Simulation summary

formula & theory & result \\
\hline
Cd-doped InP (5.5×10¹⁶ cm⁻³) under +0.22% strain & VASP (PBEsol) & dopant ionization energy 41.2 meV; rms radius r$_{rms}$ 2.67 nm; freeze-out temperature T$_{f}$ 133 K \\
H2N–Si–Si–H dimers at −1% strain & PBE & strain and steric energy penalty 0.06 eV per dimer; ionisation potential 4.02 eV \\